SnC (P6_3mc, No. 186), neutral tin vacancy defect (Vac_Sn) (site 1 of 3), supercell size: 36 atoms, chemical potential limit: Sn-rich / DFT-LDA (remark: doubtful: it includes the strain energy of another functional's geometry) / E_form: 6.52 eV
Ba2Bi2O2Se3 (C2/m) / GGA-PBEsol / polycrystalline shear modulus in the Voigt-Reuss-Hill approximation: 23.20 GPa / polycrystalline Young's modulus (Hill): 58.73 GPa / ν (Hill average): 0.266 / longitudinal sound velocity vl (polycrystalline): 3.274 km/s / polycrystalline shear wave velocity: 1.848 km/s
AgCuGa2O4 (P-6m2, No. 187) / GGA-PBEsol / mean atomic volume: 11.4 Å^3/atom
Li2PdO2 (010) (Immm, No. 71), film thickness 7.6 Å / GGA-PBE / VBM depth below vacuum: 4.11 eV
Ti3PtSi4 (Pm, No. 6) / PET-MAD-S 1.6 (machine-learned potential) / formation energy from the elements: -0.61 eV atom⁻¹
ordered PbS0.5Se0.5 (10-10) (R-3m, No. 166), film thickness 6.1 Å / GGA-PBEsol / average nearest-neighbor distance: 2.742 Å / z_max − z_min of the slab's atomic positions: 5.553 Å / closest atom–atom distance: 2.616 Å
HfSi2 (100) (Fddd, No. 70), film thickness 5.1 Å / PET-MAD-S 1.6 (machine-learned potential) / surface energy per unit area: 2.01 J m⁻²
θ-Al2O3 (C2/m), (001) surface, 21.9 Å film / GGA-PBE / calculated smallest valence-to-conduction band gap at the same k-point: 2.837 eV; vs expt.: bulk Al2O3 (hR10, R-3c): band gap = 8.7 eV (ceramic, >99% purity)